Compound & Case & Functional & Remark & Band centre of the lowest spin-minority Re d band within the conduction band, measured from the valence band maximum [eV] & E_d,min − E_V for the lowest minority-spin Re d level in the conduction band [eV] & top of the lowest minority-spin Re d level in the conduction band above the valence band edge [eV] & Occupation of the lowest Re d level in the conduction band in the minority-spin channel [%] & Re contribution to the lowest Re d level in the conduction band, minority-spin channel [%] \\
\hline
monoclinic β-Ga₂O₃ (C2/m) with 4.17% of the Ga atoms replaced by Re (1.6×10²¹ cm⁻³) & r2SCAN cell dimensions of the dopant-free crystal, periodic neutral dopants on 6-coordinate sites with O ligands, local point group m, spin-orbit effects excluded & DFT (r2SCAN) & not checked against measurements; dopant states pin the Fermi level, so the carrier count is an estimate & 3.66 & 3.59 & 3.70 & 80 & 81 \\